| compound | symmetry | system | theory | remark | result |
|---|---|---|---|---|---|
| LiLaSn2 | Cmcm | r2SCAN-relaxed structure, c < a < b | HSE06 + Boltzmann transport with a constant relaxation time | the same calculation in r2SCAN missed its lab check on Hall coefficients for a constant mean free path; so anisotropic that a polycrystal's value can lie far from the mean | ordinary weak-field Hall coefficient at 295 K (negative if electron-like) (field along a) -20.7 ×10⁻¹⁰ m³/C; ordinary weak-field Hall coefficient at 295 K (negative if electron-like) (field along b) 3.25 ×10⁻¹⁰ m³/C; ordinary weak-field Hall coefficient at 295 K (negative if electron-like) (field along c) -17.0 ×10⁻¹⁰ m³/C; ordinary weak-field Hall coefficient at 295 K (negative if electron-like) (averaged over directions) -11.5 ×10⁻¹⁰ m³/C |
| gaseous ZnH(SiH3) | - | name: hydrido(silyl)zinc | ωB97M-V without VV10//ωB97X-D3(BJ) | - | dipole moment 0.27 D |
| Sr/Zr co-substituted wurtzite AlN with cation-site fractions of 25% Sr and 25% Zr | - | 0 GPa, Al24Sr12Zr12N48 quasirandom supercell, single configuration | r2SCAN+rVV10 | - | mean Born effective charge of Al (perpendicular to c) 2.69 e; mean Born effective charge of Al (along c) 2.81 e; mean Born effective charge of Sr (perpendicular to c) 2.33 e; mean Born effective charge of Sr (along c) 2.38 e; mean Born effective charge of Zr (perpendicular to c) 3.83 e; mean Born effective charge of Zr (along c) 3.87 e |
| tetragonal (P42/nmc) ZrO2 with Te on 3.12% of the cation sites | - | stress-free, one quasi-random Zr31TeO64 cell | DFT (r2SCAN) | the same calculation in r2SCAN+rVV10 missed its lab check | energy relative to the polar Pca21 phase 40.7 meV per formula unit |
| aqueous Ge(SiH3)(OH)2-SiH3 + HF2⁻ reaction (Ge–Si cleavage, SiGe cluster model) | - | adduct-free direct pathway, 1 M etchant, 4 added explicit waters | LC-ωPBE-D3(BJ)/SMD//B3LYP-D4 | this method missed its lab check; the change with temperature is unreliable; ωB97M-V's barriers for Ge and SiGe are far above those from measured etch rates | log10 of the Eyring rate per bond in s⁻¹ (80 °C, 1 mol/L of etchant) -10.6 |
| gas-phase dissociative electron attachment e⁻ + Si(OH)3(OMe) → Si(OH)2(OMe)⁻ + OH | - | - | B2GP-PLYP-D3(BJ)//ωB97X-D3(BJ) | not checked against measurements | thermochemical threshold energy at 0 K 4.55 eV |
| the reaction SiH3SiHSiH3* → SiH3SiH* + SiH3* on Co/Si-terminated CoSi(100) | - | - | rev-vdW-DF2 | this method missed its lab check | activation barrier from the adsorbed reactant 0.96 eV |
| amorphous 3:1:1 indium-gallium-zinc oxide | - | O atom (bonded to 1 In, 1 Ga and 2 Zn; 3.54 Å from the defect) at interstitial H (charge -1; as a hydroxyl; nearest metals Ga at 2.5 Å, In at 2.7 Å, In at 3.0 Å, In at 3.0 Å and In at 3.3 Å) | LAK on r2SCAN geometries | such values missed their lab check; a learned potential made the glass; it may ionize in a larger cell; metals trap two of the electrons, and in HSE06 such forms are almost never as stable as charge +1; includes a lasting rearrangement of the glass | quadrupole coupling C_Q of ¹⁷O -1.45 MHz |
| a 2-atom W cluster on β-Si3N4(0001) with 6.0 Si-H and 6.0 NH per nm² | - | lowest form found, including any reaction with the surface | r2SCAN+rVV10 | this method missed its lab check; it reacts with the surface, and a lower structure may well be missing | binding energy per atom against isolated adatoms (positive if bound) 2.06 eV; energy per atom relative to the bulk metal 4.30 eV; binding energy per atom against free atoms (positive if bound) 4.05 eV |
| excess Tl atom in non-crystalline SiO2 | - | lowest-energy site per supercell, averaged over supercells | r2SCAN+rVV10 on r2SCAN geometries | not checked against measurements; a learned potential made the glass; a charge between them is left out, as it didn't stay on the guest; inside a band | transition level above valence band (+3/+1) -1.35 eV |
| gas-phase reaction ZnMe2(py) → ZnMe2 + pyridine | - | py: pyridine | PBE0-D3(BJ) | - | Zn-N distance to the leaving ligand in the reactant 2.312 Å; total Wiberg-Mayer bond order to the leaving ligand 0.10; relaxed force constant of the bond that breaks 26 N/m; Bader charge on the leaving ligand in the reactant 0.06 e; electronic dissociation energy to unrelaxed fragments 57 kJ/mol |
| gas-phase reaction Os(PF3)5 → Os(PF3)4 + PF3 | - | - | PBE0-D3(BJ) | this method missed its lab check | bond dissociation enthalpy at 298 K 221.3 kJ/mol; reaction entropy at 298 K and 1 bar 184 J/(mol K) |
| a-InGaZnO4 at a low density of 5.24 g/cm³ | - | In atom (neighbours O at 2.09, 2.10, 2.15, 2.28, 2.34 and 2.40 Å; nearest metal Zn at 3.17 Å; 2.78 Å from the defect) at interstitial H (charge +1; as a hydroxyl; nearest metals Zn at 2.5 Å, Zn at 2.5 Å, In at 2.8 Å, In at 2.8 Å and Ga at 2.9 Å) | HSE06 ΔSCF on r2SCAN geometries | not checked against measurements; a learned potential made the glass; includes a lasting rearrangement of the glass; without the cell's charged background, about 0.2 eV higher per unit of positive charge | core-level In 3d binding-energy shift (relative to its element's mean in the defect-free film) 0.28 eV |
| Si | - | C_i–Au_Si complex, charge -2, spin 1/2, about Cs symmetry, nucleus: Si with 4 Si at 2.34 to 2.36 Å, 3.23 Å from the atom with the most spin, mean of 2 alike | r2SCAN on HSE06 geometries | another electronic state than HSE06's; the isotropic part lacks core polarization | isotropic ²⁹Si hyperfine coupling a -6.23 MHz; axial ²⁹Si hyperfine coupling b (A∥ = a + 2b) -1.10 MHz |
| gaseous AlHI2 | - | name: hydridodiiodoaluminium | ωB97X-D3(BJ) | - | zero-point energy 0.242 eV |
| clean W(110) | - | HfCl4 adsorbed on a full inhibitor layer of 1,2,4-triazole (bound by triazole → C2H3N3*; 2.7 per nm²), less one molecule per cell,, lateral cell area: 1.48 nm² | optB88-vdW//r2SCAN+rVV10 | not checked against measurements | molecular adsorption energy (negative if bound) -3.03 eV |
| amorphous SiO2 with 4.1 OH per nm² | - | etch step (*O)3SiF + CHF3(g) → (*O)2SiF2 + *OCHF2 (CHF3 breaking the Si-O back bond), at the Si that starts bonded to F at 1.58, O at 1.60, O at 1.61 and O at 1.63 Å, whose 1.63 Å bond breaks, 1.45 nm² cell | r2SCAN+rVV10 | one patch of a glass that a learned potential made; one site of one small amorphous model; the reference surface relaxed to a lower form; the surface is metastable, as it has a lower form; charges from the smooth valence density | total Bader charge of the atoms that came from the gas (with the products adsorbed) -0.25 e |
| unsupported 6-cation-layer (100) slab cleaved from ferroelectric o-HfO2 (Pca21) | - | polar c axis, 2 NH substituting for O per face in a 25 Å² surface cell | HSE06 on r2SCAN+rVV10 geometries | not checked against measurements; sensitive to the arrangement of H; the k-mesh can miss a band edge | electron affinity (from the bulk band edge, mean of both faces) 0.41 eV |
| gas-phase reaction HfI(NMe2)3 → HfI(NMe2)2 + NMe2 | - | - | ωB97M-V//PBE0-D3(BJ) | not checked against measurements | bond dissociation enthalpy at 298 K 409.5 kJ/mol; Gibbs energy of reaction at 298 K and 1 bar 347 kJ/mol; Gibbs energy of reaction at 500 K and 1 bar 304 kJ/mol; Gibbs energy of reaction at 700 K and 1 bar 262 kJ/mol |
| gas-phase DEA reaction SiFClBr2 + e⁻ → SiClBr2 + F⁻ | - | - | PBE0-D3(BJ)//ωB97X-D3(BJ) | not checked against measurements | thermochemical threshold energy at 0 K 2.96 eV |
| AuAl2 | Fm-3m | V_Au–F complex, F coordination: 2 Al, incl. E_f(V_Au) vs. elemental Au, F source: F2 gas | r2SCAN+rVV10 on rescaled r2SCAN geometries | not checked against measurements | solution energy (without zero-point energy) -0.87 eV; solution energy (with zero-point energy from r2SCAN) -0.85 eV |
| HfSiO4 on Si(001) | - | O atom (bonded to 2 Si at 1.70 to 1.72 Å and 1 Hf at 2.47 Å; 0.2 Å into the amorphous HfSiO4 from the interface) in a stack | r2SCAN ΔSCF on HSE06 geometries | atoms' shifts narrowly missed their lab check; one small model of the interface | core-level O 1s binding-energy shift (relative to the mean line inside the amorphous HfSiO4) 0.68 eV |
| B at the Σ7 (0001) twist GB in hcp Ru | - | most favorable segregation site, 1 solute per 1.33 nm² | DFT (r2SCAN) | - | shortest B-Ru distance from the solute 2.00 Å; Bader charge of the B solute -0.06 e; Voronoi volume of the B solute 9.4 Å³ |
| dipolar dissociation (DD) channel e⁻ + RhF2Cl → F⁻ + [RhFCl]⁺ + e⁻ (gas phase) | - | - | PBE0-D3(BJ)//ωB97X-D3(BJ) | not checked against measurements; a ground state's spin is unsure | thermochemical threshold energy at 0 K 10.09 eV |
| alpha-TeO2 | - | point defect Al_Te | hybrid DFT (HSE06) | the host's gap may be too narrow | transition level above valence band (-1/-3) 3.11 eV; transition level below conduction band (-1/-3) 1.10 eV |
| fluorinated (0001)-oriented alpha-phase Al2O3, fluorine areal density 15.3×10¹⁴ cm⁻² | - | ligand transfer F* + SiHCl(CH3)2 → Cl* + SiHF(CH3)2, which hands Cl to a top Al atom (originally bonded to 3 O and 3 F), lateral cell area of 1.37 nm² | rev-vdW-DF2//r2SCAN+rVV10 | not checked against measurements | adsorption energy before reaction (negative if bound) -0.25 eV; reaction energy (from the separated reactants to the separated products, in the surface's lowest form found) 0.74 eV |
| wurtzite GaN(0001) thin-film capacitor with its top and bottom Pd(111) electrodes shorted together | - | tFE = 8 cation layers, Pd (FCC) strained to match the FE, single domain, abrupt metal/FE interfaces | RPBE on r2SCAN+rVV10 geometries | the same calculation in HSE06 missed its lab check; in GaN, electron barriers came out too high and hole barriers too low | electron barrier (interface that the polarization points away from) 1.31 eV; electron barrier (interface that the polarization points toward) 1.09 eV; hole barrier (interface that the polarization points away from) 0.72 eV; hole barrier (interface that the polarization points toward) 0.94 eV |
| interstitial Ti inside the layer in free-standing monolayer 1T-PtSe2 | - | - | hybrid DFT (HSE06) | not checked against measurements | binding energy of the free neutral atom to the sheet (positive if bound) 4.98 eV |
| Pt | Fm-3m | tensile axis ∥ [110], all other σij = 0 | DFT-PBEsol | sensitive to the electronic smearing | true tensile stress (at 1% tensile strain) 1.49 GPa; true tensile stress (at 2.5% tensile strain) 2.68 GPa; true tensile stress (at 3.1% tensile strain) 2.86 GPa; true tensile stress (at 3.8% tensile strain) 2.89 GPa; true tensile stress (at 4.4% tensile strain) 2.82 GPa; true tensile stress (at 5% tensile strain) 2.69 GPa |
| clean NiAl(110) surface | - | Xe atom (no bond to the surface) of reacted XeF2 (split into Xe (with no bond to the surface) and 2 × F (on Al)), adsorbed at an areal density of 1.08/nm² | PBEsol ΔSCF on r2SCAN+rVV10 geometries | not checked against measurements; other products may be lower; the hole is probably overscreened in this small cell | core-level Xe 3d5/2 binding-energy shift (relative to Xe bonded to 2 F in gaseous XeF2, after adding the adsorbate-free surface's work function) -4.45 eV |
| gas-phase reaction BiH2Ph → BiH + C6H6 | - | - | CCSD(T)//PBE0-D3(BJ) | not checked against measurements; the products need a change of spin | activation enthalpy at 298 K (one step) 118.0 kJ/mol |
| clean Cu(111) | - | methoxo(methyl)bis(methylcyclopentadienyl)hafnium adsorbed, lateral cell area: 1.48 nm² | RPBE//r2SCAN+rVV10 | not checked against measurements | molecular adsorption energy (negative if bound) 0.59 eV |